Calculated properties

We ran optB86b-vdW on a bilayer of GaSe-type GaInTe2 (Te-Ga-In-Te from the bottom) on GaSe-type GaInTe2 (Te-In-Ga-Te from the bottom) sliding from AbbA BccB to AbbA CaaC stacking (anion positions in capital letters, lowest atomic plane first) (remark: not checked against measurements) and found that its lattice constant (fixed at the lone layer's) is 4.192 Å, its change in the electrostatic potential step (vacuum above minus below) is 115.7 mV, its switchable 2D polarization (half the magnitude of the change in the vertical dipole per area) is 0.512 pC/m, its 2D elastic constant C11 of one layer is 50.5 N/m and its 2D elastic constant C12 of one layer is 12.1 N/m.
When a bilayer of H-MoSeTe (Se-Mo-Te from the bottom) sliding from AbA BaB to AbA CbC stacking (anion positions in capital letters, lowest atomic plane first) is calculated with optB86b-vdW (remark: not checked against measurements), the lattice constant (fixed at the lone layer's) is 3.405 Å, the change in the electrostatic potential step (vacuum above minus below) is -53.0 mV and the switchable 2D polarization (half the magnitude of the change in the vertical dipole per area) is 0.235 pC/m.
When a bilayer of BiTeI (Te-Bi-I from the bottom) on BiTeI (I-Bi-Te from the bottom) sliding from AcB CbA to AcB AcB stacking (anion positions in capital letters, lowest atomic plane first) is calculated with LDA (remark: not checked against measurements), the lattice constant (fixed at the lone layer's) is 4.281 Å, the sliding barrier (out of AcB AcB stacking) is 63.97 meV per unit cell, the sliding barrier per area (out of AcB AcB stacking) is 4.030 meV/Å², the sliding barrier (out of AcB CbA stacking) is 12.48 meV per unit cell and the peak interlayer shear stress (out of AcB AcB stacking) is 773 MPa.
We ran r2SCAN+rVV10 on a parallel bilayer of WSi₂N₄ sliding from AbBcBbA BcCaCcB to AbBcBbA CaAbAaC stacking (layers pressed together at 4 GPa, registry given from bottom to top, anions as capital letters) (remark: not checked against measurements) and found that its lattice constant (fixed at the lone layer's) is 2.895 Å, its change in the electrostatic potential step (vacuum above minus below) is -485.6 mV, its switchable 2D polarization (half the magnitude of the change in the vertical dipole per area) is 2.150 pC/m, its sliding barrier is 26.23 meV per unit cell, its sliding barrier per area is 3.614 meV/Å² and its peak interlayer shear stress is 1078 MPa.
We ran optB86b-vdW on the PtSSe/ZrS₂ heterobilayer (PtSSe on top, ordered Se-Pt-S from the bottom) under interlayer sliding from AbC AcB to AbC BaC stacking (anion positions in capital letters, lowest plane first, strained to remove the lattice mismatch) (remark: not checked against measurements) and found that its lattice constant is 3.639 Å, its change in the electrostatic potential step (vacuum above minus below) is -119.6 mV and its switchable 2D polarization (half the magnitude of the change in the vertical dipole per area) is 0.529 pC/m.
When a bilayer of GaSe-type Ga2SSe (Se-Ga-Ga-S from the bottom) on PtSe2 sliding from AbC AbbA to AbC BccB stacking (anion positions in capital letters, lowest plane first, strained to remove the lattice mismatch) is calculated with optB86b-vdW (remark: not checked against measurements), the lattice constant is 3.696 Å, the change in the electrostatic potential step (vacuum above minus below) is -84.4 mV and the switchable 2D polarization (half the magnitude of the change in the vertical dipole per area) is 0.374 pC/m.
When a bilayer of BiTeCl (Te-Bi-Cl from the bottom) sliding from AbC AbC to AbC BcA stacking (sites lettered from the bottom, anions in capitals) is calculated with optB86b-vdW (remark: not checked against measurements), the lattice constant (fixed at the lone layer's) is 4.236 Å, the change in the electrostatic potential step (vacuum above minus below) is 50.5 mV and the switchable 2D polarization (half the magnitude of the change in the vertical dipole per area) is 0.223 pC/m.
We ran r2SCAN+rVV10 on a bilayer of H-WSeTe (Se-W-Te from the bottom) on H-WSeTe (Te-W-Se from the bottom) sliding from AbA BaB to AbA CbC stacking (anion positions in capital letters, lowest atomic plane first) (remark: not checked against measurements) and found that its lattice constant (fixed at the lone layer's) is 3.419 Å, its magnitude of the electrostatic potential step across a lone H-WSeTe layer on this lattice is 0.748 V, its interlayer binding energy (in AbA BaB stacking) is 21.79 meV/Å², its sliding barrier (out of AbA BaB stacking) is 22.76 meV per unit cell, its sliding barrier per area (out of AbA BaB stacking) is 2.248 meV/Å² and its sliding barrier (out of AbA CbC stacking) is 8.14 meV per unit cell.
When the SnSSe/SnSe₂ heterobilayer (SnSSe on top, ordered S-Sn-Se from the bottom) under interlayer sliding from AbC AcB to AbC BaC stacking (anion positions in capital letters, lowest plane first, strained to remove the lattice mismatch) is calculated with LDA (remark: not checked against measurements), the lattice constant is 3.732 Å, the change in the electrostatic potential step (vacuum above minus below) is -108.3 mV, the switchable 2D polarization (half the magnitude of the change in the vertical dipole per area) is 0.479 pC/m, the sliding barrier (out of AbC BaC stacking) is 33.23 meV per unit cell, the sliding barrier per area (out of AbC BaC stacking) is 2.755 meV/Å² and the sliding barrier (out of AbC AcB stacking) is 23.95 meV per unit cell.
When a bilayer of GaSe-type In2SeTe (Se-In-In-Te from the bottom) sliding from AbbA BaaB to AbbA CbbC stacking (sites lettered from the bottom, anions in capitals) is calculated with r2SCAN+rVV10, the lattice constant (fixed at the lone layer's) is 4.154 Å.
We ran LDA on 1L MgCl₂ sliding on 1L SnS₂ in parallel orientation from AbC-AbC to AbC-BcA stacking (anion positions in capital letters, lowest plane first, strained to remove the lattice mismatch) (remark: not checked against measurements) and found that its lattice constant is 3.598 Å, its change in the electrostatic potential step (vacuum above minus below) is -31.6 mV, its switchable 2D polarization (half the magnitude of the change in the vertical dipole per area) is 0.140 pC/m, its sliding barrier (out of AbC AbC stacking) is 11.25 meV per unit cell, its sliding barrier per area (out of AbC AbC stacking) is 1.003 meV/Å² and its sliding barrier (out of AbC BcA stacking) is 10.10 meV per unit cell.
We ran r2SCAN+rVV10 on a HfSSe (S-Hf-Se from the bottom) on HfS₂ bilayer sliding from AbC AbC to AbC BcA stacking (anion positions in capital letters, lowest plane first, strained to remove the lattice mismatch) (remark: not checked against measurements) and found that its lattice constant is 3.656 Å, its biaxial strain of the HfS2 layer is 0.80 %, its biaxial strain of the HfSSe (S-Hf-Se from the bottom) layer is -0.83 %, its magnitude of the electrostatic potential step across a lone HfSSe layer on this lattice is 0.040 V, its change in the electrostatic potential step (vacuum above minus below) is -4.7 mV and its switchable 2D polarization (half the magnitude of the change in the vertical dipole per area) is 0.021 pC/m.
When an antiparallel bilayer of MgCl2 on PtSe2 sliding from AbC AcB to AbC BaC stacking (sites lettered from the bottom, anions in capitals, strained to a common lattice) is calculated with optB86b-vdW (remark: not checked against measurements), the lattice constant is 3.680 Å, the change in the electrostatic potential step (vacuum above minus below) is -34.0 mV and the switchable 2D polarization (half the magnitude of the change in the vertical dipole per area) is 0.150 pC/m.
When a bilayer of GaSe-type GaInSe2 (Se-In-Ga-Se from the bottom) on GaSe-type GaInSe2 (Se-Ga-In-Se from the bottom) sliding from AbbA BccB to AbbA CaaC stacking (sites lettered from the bottom, anions in capitals) is calculated with rev-vdW-DF2 (remark: not checked against measurements), the lattice constant (fixed at the lone layer's) is 3.904 Å, the change in the electrostatic potential step (vacuum above minus below) is 25.4 mV, the switchable 2D polarization (half the magnitude of the change in the vertical dipole per area) is 0.112 pC/m, the 2D elastic constant C11 of one layer is 59.8 N/m and the 2D elastic constant C12 of one layer is 14.9 N/m.
We ran r2SCAN+rVV10 on 6-layer MoS₂ in the AbA CaC AbA BcB CaC AbA stacking sequence (anion positions in capital letters, lowest atomic plane first) and found that its lattice constant (fixed at the lone layer's) is 3.171 Å, its electrostatic potential step (vacuum above minus below) is -168.8 mV and its out-of-plane 2D polarization (positive upward) is -1.495 pC/m.
We ran r2SCAN+rVV10 on a bilayer of GaSe-type GaInS2 (S-Ga-In-S from the bottom) on SnSe2 sliding from AbC AccA to AbC BaaB stacking (anion positions in capital letters, lowest plane first, strained to remove the lattice mismatch) (remark: not checked against measurements) and found that its lattice constant is 3.759 Å, its biaxial strain of the SnSe2 layer is -1.48 %, its biaxial strain of the GaSe-type GaInS2 (S-Ga-In-S from the bottom) layer is 1.34 %, its magnitude of the electrostatic potential step across a lone GaSe-type GaInS2 layer on this lattice is 0.342 V, its change in the electrostatic potential step (vacuum above minus below) is -35.0 mV and its switchable 2D polarization (half the magnitude of the change in the vertical dipole per area) is 0.155 pC/m.
When an anti-aligned MgCl₂-on-PtS₂ bilayer under in-plane interlayer translation from the AbC AcB to the AbC BaC registry (anion positions in capital letters, lowest plane first, strained to remove the lattice mismatch) is calculated with r2SCAN+rVV10 (remark: not checked against measurements), the lattice constant is 3.554 Å, the biaxial strain of the PtS2 layer is 0.75 %, the biaxial strain of the MgCl2 layer is -1.63 %, the change in the electrostatic potential step (vacuum above minus below) is -42.6 mV, the switchable 2D polarization (half the magnitude of the change in the vertical dipole per area) is 0.189 pC/m and the interlayer binding energy (in AbC BaC stacking) is 13.68 meV/Å².
When a parallel bilayer of Bi2Se3 sliding from AbCaB CaBcA to AbCaB AbCaB stacking (anion positions in capital letters, lowest atomic plane first) is calculated with optB86b-vdW (remark: not checked against measurements), the lattice constant (fixed at the lone layer's) is 4.131 Å.
We ran r2SCAN+rVV10 on a bilayer of MoSiGeN4 (N-Si-N-Mo-N-Ge-N from the bottom) sliding from AbBcBbA BcCaCcB to AbBcBbA CaAbAaC stacking (anion positions in capital letters, lowest atomic plane first) and found that its lattice constant (fixed at the lone layer's) is 2.942 Å.
We ran r2SCAN+rVV10 on an anti-aligned MgCl₂-on-HfS₂ bilayer under in-plane interlayer translation from the AbC AcB to the AbC BaC registry (anion positions in capital letters, lowest plane first, strained to remove the lattice mismatch) (remark: not checked against measurements) and found that its lattice constant is 3.622 Å, its biaxial strain of the HfS2 layer is -0.14 %, its biaxial strain of the MgCl2 layer is 0.26 %, its change in the electrostatic potential step (vacuum above minus below) is -6.9 mV, its switchable 2D polarization (half the magnitude of the change in the vertical dipole per area) is 0.030 pC/m and its interlayer binding energy (in AbC AcB stacking) is 13.34 meV/Å².
When a parallel bilayer of CdI2-type ZnBr2 on GaSe sliding from AbbA BcA to AbbA CaB stacking (sites lettered from the bottom, anions in capitals, strained to a common lattice) is calculated with rev-vdW-DF2 (remark: not checked against measurements), the lattice constant is 3.768 Å, the change in the electrostatic potential step (vacuum above minus below) is 31.5 mV and the switchable 2D polarization (half the magnitude of the change in the vertical dipole per area) is 0.140 pC/m.
We ran r2SCAN+rVV10 on monolayer α-In₂Se₃-type Al₂Se₂Te whose planes run Se, Al, Se, Al, Te from the bottom (relaxation started from the polar configuration with the tetrahedral metal site below the octahedral one) and found that its lattice constant is 3.876 Å.
When 6-layer WSe₂ stacked AbA BcB AbA BcB CaC AbA from bottom to top (anion positions in capital letters, lowest atomic plane first) is calculated with optB86b-vdW (remark: not checked against measurements), the lattice constant (fixed at the lone layer's) is 3.297 Å, the electrostatic potential step (vacuum above minus below) is -152.0 mV and the out-of-plane 2D polarization (positive upward) is -1.346 pC/m.
When an antiparallel bilayer of CdI2-type PbBr2 sliding from AbC AcB to AbC BaC stacking (sites lettered from the bottom, anions in capitals) is calculated with optB86b-vdW (remark: not checked against measurements), the lattice constant (fixed at the lone layer's) is 4.352 Å, the change in the electrostatic potential step (vacuum above minus below) is 45.7 mV, the switchable 2D polarization (half the magnitude of the change in the vertical dipole per area) is 0.202 pC/m, the 2D elastic constant C11 of one layer is 15.6 N/m and the 2D elastic constant C12 of one layer is 4.3 N/m.
We ran rev-vdW-DF2 on a parallel bilayer of MoSi₂N₄ sliding from AbBcBbA BcCaCcB to AbBcBbA CaAbAaC stacking (layers pressed together at 1 GPa, registry given from bottom to top, anions as capital letters) (remark: not checked against measurements) and found that its lattice constant (fixed at the lone layer's) is 2.903 Å, its change in the electrostatic potential step (vacuum above minus below) is -338.0 mV, its switchable 2D polarization (half the magnitude of the change in the vertical dipole per area) is 1.497 pC/m, its peak interlayer shear stress is 611 MPa, its 2D elastic constant C11 of one layer is 538.8 N/m and its 2D elastic constant C12 of one layer is 154.8 N/m.
When 4-layer GaS in the AbbA-BaaB-AbbA-BaaB stacking order (anion positions in capital letters, lowest atomic plane first) is calculated with rev-vdW-DF2 (remark: not checked against measurements), the lattice constant (fixed at the lone layer's) is 3.600 Å, the electrostatic potential step (vacuum above minus below) is 0.0 mV and the out-of-plane 2D polarization (positive upward) is 0.000 pC/m.
When a bilayer of MoSSe (Se-Mo-S from the bottom) on MoSSe (S-Mo-Se from the bottom) sliding from AbA BcB to AbA CaC stacking (biaxially strained by -2%, stacking written from the bottom layer up, anion sites capitalized) is calculated with rev-vdW-DF2 (remark: not checked against measurements), the lattice constant (fixed at the lone layer's with this strain) is 3.163 Å, the change in the electrostatic potential step (vacuum above minus below) is 63.1 mV, the switchable 2D polarization (half the magnitude of the change in the vertical dipole per area) is 0.279 pC/m, the 2D elastic constant C11 of one layer is 146.8 N/m and the 2D elastic constant C12 of one layer is 31.5 N/m.
When a bilayer of PtSSe (S-Pt-Se from the bottom) sliding from AbC AcB to AbC BaC stacking (anion positions in capital letters, lowest atomic plane first) is calculated with r2SCAN+rVV10, the lattice constant (fixed at the lone layer's) is 3.607 Å.
We ran r2SCAN+rVV10 on a bilayer of α-In₂Se₃-type In₂S₃, top layer fourfold side down and bottom layer fourfold side up, sliding from AcBbA BcCaB to AcBbA CaAbC stacking (biaxially strained by -2%, stacking written from the bottom layer up, anion sites capitalized) (remark: not checked against measurements; a layer's own planes slip at some shifts, so it may keep its form only by symmetry) and found that its lattice constant (fixed at the lone layer's with this strain) is 3.790 Å, its change in the electrostatic potential step (vacuum above minus below) is -17.3 mV, its switchable 2D polarization (half the magnitude of the change in the vertical dipole per area) is 0.077 pC/m, its interlayer binding energy is 15.51 meV/Å² and its peak interlayer shear stress is 329 MPa.
When a CuInP₂S₆-type CuGaP₂Se₆ monolayer (polar-start relaxation, P pointing up) is calculated with LDA (remark: not checked against measurements; another form is lower than the polar one), the lattice constant is 6.213 Å, the thickness between its outer atomic planes is 3.36 Å, the out-of-plane 2D polarization (positive upward) is 2.93 pC/m and the electrostatic potential step (vacuum above minus below) is 0.330 V.